* step NH3* + F* → NH2* + HF* on Ir(211) with a preadsorbed F coverage of 12.8 nm⁻², 1.09 nm² surface supercell: harmonic transition-state theory on RPBE//rev-vdW-DF2 (remark: the layer rearranges into a higher form than its reference, and a lower one may exist; an adsorbed state may be short-lived) log10 of the backward rate constant in s⁻¹ (300 °C, per site at unit coverages) 10.7
* a-Al2O3 with an areal fluorine density of 7.2×10¹⁴ cm⁻², ligand transfer F* + Si(CH3)3(NMe2) → NMe2* + SiF(CH3)3, which hands NMe2 to a top Al atom (originally bonded to 2 O and 2 F), surface unit cell of 1.11 nm²: r²SCAN+rVV10 (remark: not checked against measurements; one patch of a glass that a learned potential made; the surface is metastable, as it has a lower form) adsorption energy before reaction (negative if bound) -1.30 eV, reaction energy (from the separated reactants to the separated products) -0.11 eV, reaction energy (from the separated reactants to the adsorbed products, before desorption) -0.50 eV, desorption energy of the gaseous product 0.39 eV
* zinc-blende InP (F-43m), Sb on In's site, net spin 1 μB at charge +1 and 0 μB at charge 0: r2SCAN (remark: such values missed their lab check) relaxation energy (charge +1, from the geometry of charge 0) 0.17 eV, Huang Rhys factor (charge +1, from the geometry of charge 0) 8.2, effective phonon energy (charge +1, along the +1/0 configuration coordinate) 19 meV, relaxation energy (charge 0, from the geometry of charge +1) 0.17 eV, Huang Rhys factor (charge 0, from the geometry of charge +1) 8.0, effective phonon energy (charge 0, along the +1/0 configuration coordinate) 19 meV
* bare Pt(111), ordered monolayer of the carboxylic acid C12H22O2 (R-COOH → RCOO* + ½ H2, R = undec-10-enyl), 5 molecules per nm², 1 per cell: rev-vdW-DF2 (remark: this kind of calculation missed its lab check; such tilts were far too large) tilt of the tails from the surface normal 30 degrees
* Pt(MeCp)Me3 adsorbed on fluorinated bixbyite In2O3(111), with 3.4 bridging F per nm², non-dissociative adsorption, θ = 0.56 nm⁻²: r²SCAN+rVV10 deformation energy of the surface 0.11 eV, deformation energy of the adsorbate 0.09 eV, interaction energy of the deformed adsorbate and surface -1.47 eV, nonlocal dispersion term of the adsorption energy -0.59 eV
* the gas-phase ligand exchange SiH2ClCH3 + SiH4 → SiH3Cl + SiH3CH3: transition-state theory with Eckart tunneling on PW6B95-D3(BJ)//ωB97X-D3(BJ) (remark: not checked against measurements) log10 of the rate constant in cm³ molecule⁻¹ s⁻¹ (100 °C, high-pressure limit) -50.3, log10 of the rate constant in cm³ molecule⁻¹ s⁻¹ (200 °C, high-pressure limit) -42.6, log10 of the rate constant in cm³ molecule⁻¹ s⁻¹ (300 °C, high-pressure limit) -37.5, log10 of the rate constant in cm³ molecule⁻¹ s⁻¹ (400 °C, high-pressure limit) -33.9
* HfO2 (Pca21), Sr on Hf's site next to a vacancy of O, in its lowest form at each charge: r2SCAN (remark: the supercell may bias an open shell's anisotropy; not checked against measurements) slope of the formation energy with tensile biaxial strain in the (001) plane (charge -1, Fermi level at the valence band top) -145 meV/%, slope of the formation energy with tensile strain under uniaxial stress along [100] (charge -1, Fermi level at the valence band top) -35 meV/%
* ordered Hf0.5Zr0.5O2 (No. 7), H–W complex (H_i–W_Hf), total magnetic moment 2 μB for q = -1 and 1 μB for q = -2, metastable configuration at q = -2: HISS (remark: the host also self-traps holes; such values missed their lab check) vertical emission energy if radiative (hole capture at charge -2) 4.21 eV
* rhombohedral perovskite lanthanum aluminate, N–Ca complex (N_O–Ca_La), charge +2, atom: Ca with 1 N at 2.29 Å, 9 O at 2.34 to 2.87 Å and 1 Al at 2.88 Å, part of the defect: HSE06 ΔSCF on r²SCAN geometries (remark: such values missed their lab check, which had only other elements) core-level Ca 2p binding-energy shift (relative to Ca on La's site at charge -1) -0.58 eV
* the reaction SiH4* → SiH3* + H* on Si-terminated tetragonal MoSi2(112) precovered with 9.7 CO per nm², 1.24 nm² cell: rev-vdW-DF2 (remark: the layer has a lower arrangement that the search missed; the surface itself rearranges; may include a further rebuilding of the surface) Si-H distance in the transition state (breaking bond) 1.90 Å, magnitude of the transition state's imaginary frequency (rigid slab) 230 cm-1, net Bader charge on the adsorbate in the transition state -0.21 e, zero-point correction to the forward barrier -0.01 eV
* initially bare Cu(110), then modified (added S: 11.2 per nm²), recoil ejection of S from the surface, kick along the outward normal to the S atom, which has 4 S-Cu bonds to the surface and is outermost, 0.72 nm² cell at 0 K, one trajectory after a recoil of 6.542 eV: r²SCAN molecular dynamics force pulling the S back (at 104.25 fs) 0.20 eV/Å
* O on B's site beside O on N's site in free-standing monolayer h-BN: rev-vdW-DF2 (remark: the same atoms are lower as another defect; the conduction band edge is a weakly bound state; such values missed their lab check) transition level below conduction band (+1/0) 4.84 eV, transition level below conduction band (0/-1) 0.53 eV
* a-InZnO (In:Zn = 1:5), O atom (bonded to 2 In and 3 Zn; 2.96 Å from the defect) at an O vacancy (charge 0; the missing O was bonded to 4 Zn; nearest metals Zn at 1.7 Å, Zn at 1.7 Å, Zn at 1.8 Å, Zn at 2.4 Å and Zn at 3.2 Å): HSE06 on r²SCAN geometries (remark: such values missed their lab check; a learned potential made the glass) quadrupole coupling C_Q of ¹⁷O 1.79 MHz
* gaseous CuH2, name: copper dihydride: binary-encounter-Bethe (BEB) theory on G0W0 levels//ωB97X-D3(BJ) (remark: not checked against measurements) electron-impact ionization rate coefficient (Maxwellian electrons, kT = 2 eV) 1.1e-16 m³/s, electron-impact ionization rate coefficient (Maxwellian electrons, kT = 3 eV) 8.7e-16 m³/s, electron-impact ionization rate coefficient (Maxwellian electrons, kT = 5 eV) 5.5e-15 m³/s, electron-impact ionization rate coefficient (Maxwellian electrons, kT = 10 eV) 2.8e-14 m³/s
* niobium disilicide (NbSi2) (No. 180), freestanding 0.78-nm-thick (10-11)-oriented thin film, 20 atomic planes thick, silicon outermost on each side, initially 0.67 Å from the silicon plane beneath, conduction along [11-2-3] at 300 K: RPBE on rescaled r²SCAN geometries (remark: not checked against measurements; partly reconstructed from the ideal cut) ballistic conductance per width (Fermi level shifted by -0.2 eV) 2.38 G₀/nm, ballistic conductance per width (Fermi level shifted by -0.1 eV) 1.36 G₀/nm, ballistic conductance per width (Fermi level shifted by +0.1 eV) 2.21 G₀/nm, ballistic conductance per width (Fermi level shifted by +0.2 eV) 2.59 G₀/nm
* Ge-H bond oxidation by H2O2 with HCl in aqueous solution, Ge(SiH3)3-H cluster model of SiGe, concerted oxidation pathway, 3 extra explicit waters, 1 mol L⁻¹ pre-associated etchant: r²SCAN-D4/SMD//B3LYP-D4 (remark: this method missed its lab check; ωB97M-V's barriers for Ge and SiGe are far above those from measured etch rates) Gibbs energy barrier at 25 °C (largest rise from the reactants or any minimum reached first) 75.3 kJ/mol, log10 of the Eyring rate per bond in s⁻¹ (25 °C, 1 mol/L of preassociated etchant) -0.4
* Al,Ta co-doped antipolar orthorhombic Pbca ZrO2 with 6.25% Al and 6.25% Ta on the cation sites, epitaxially strained to the (001) plane of the polar phase at -2% biaxial strain, in its own lowest-energy orientation, single Zr28Al2Ta2O64 SQS: HSE06 on r²SCAN+rVV10 geometries (remark: not checked against measurements) calculated band gap (counting any defect levels) 5.1 eV
* a-GaZnO (Ga:Zn = 2:1), O atom (bonded to 1 Ga and 3 Zn at 1.92 to 2.16 Å), non-defective cell, melt-quench realization 4: r2SCAN (remark: such values missed their lab check; a learned potential made the glass; the sign means little, as η is near 1) quadrupole coupling C_Q of ¹⁷O -1.49 MHz, field-gradient asymmetry η 1
* 3C-SiC (space group F-43m) with 1.56% of the C atoms replaced by Pb (7.6×10²⁰ cm⁻³), periodic dopants in the neutral charge state, lattice vectors of the r2SCAN-relaxed undoped host, spin-orbit effects omitted: HSE06 on r²SCAN geometries (remark: this method missed its lab check; other states lie between the host-like edges) calculated change in the band gap on doping (between the host-like band edges) 0.102 eV
* rutile GeO2 (P42/mnm), interstitial Ag: HSE06 (remark: a lower state may be missing; this method missed its lab check on levels) zero phonon line (electron capture at charge +2) 2.13 eV, relaxation energy (electron capture at charge +2) 1.27 eV, mean phonon energy (electron capture at charge +2) 67 meV, classical barrier to nonradiative capture (electron capture at charge +2) 0.15 eV, emission peak if radiative (electron capture at charge +2) 0.86 eV, emission width at 300 K (electron capture at charge +2) 0.74 eV
* osmium (Os) (No. 194), Cr dissolved: PBEsol on r²SCAN geometries (remark: the same calculation in r2SCAN missed its lab check on differences between solutes) equilibrium activation energy of diffusion by vacancies, from its most stable site 6.57 eV
* film of SiO2 on (110) Si0.75Ge0.25 fully strained to Si, Si dangling bond (backed by three Si, a centre of the Pb family) with added F (charge 0; 0.1 Å into the Si0.75Ge0.25 from the interface; nearest its centre are F at 0.8 Å, Si at 0.8 Å and Si at 2.6 Å) in a stack: PBEsol on HSE06 geometries (remark: atoms' shifts narrowly missed their lab check; one small model of the interface) initial-state O 1s binding-energy shift caused by the defect (one atom 3.3 Å from the defect's centre, the lower in value of 2 sorts there) -0.11 eV, initial-state O 1s binding-energy shift caused by the defect (one atom 3.3 Å from the defect's centre, the higher in value of 2 sorts there) 0.00 eV, initial-state O 1s binding-energy shift caused by the defect (one atom 3.5 Å from the defect's centre, the lower in value of 2 sorts there) -0.09 eV, initial-state O 1s binding-energy shift caused by the defect (one atom 3.5 Å from the defect's centre, the higher in value of 2 sorts there) 0.01 eV, initial-state Si 2p binding-energy shift caused by the defect (mean over 3 atoms 3.7 Å from the defect's centre) -0.04 eV, initial-state O 1s binding-energy shift caused by the defect (one atom 4.0 Å from the defect's centre) -0.01 eV
* hexagonal lanthanum oxide (No. 164), substitutional Y impurity at the La site (Y_La), charge -1, spin 1/2, about Cs symmetry, nucleus: La with 7 O at 2.35 to 2.83 Å, 3.83 Å from the atom with the most spin, mean of 2 alike: r²SCAN on HSE06 geometries (remark: the defect's images may have set the spin's place) net spin on the atom (in its Voronoi cell) 0.071 electrons
* non-crystalline WO3, reaction W-O + HBr → W-Br + H-O of one molecule with one W-O bond, typical W–O site, d = 1.69 Å, attacked W coordinated by 5 O, leaving O coordinated by 1 W: transition-state theory on r²SCAN+rVV10 (remark: not checked against measurements; a learned potential made the glass; its cells are open ones, with large voids; the attacked bond doesn't fully break; no tunnelling or back reaction) log10 of the prefactor in s⁻¹ (including the zero-point term, 25 °C) 11.3, log10 of the prefactor in s⁻¹ (including the zero-point term, 400 °C) 11.4, log10 of the prefactor in s⁻¹ (including the zero-point term, 900 °C) 11.4